Pt3RhFe2 (Cmmm) / DFT-r2SCAN / resistivity times mean free path along worst axis: 14.3 ×10⁻¹⁶ Ω m² / spin polarisation of current: 46 %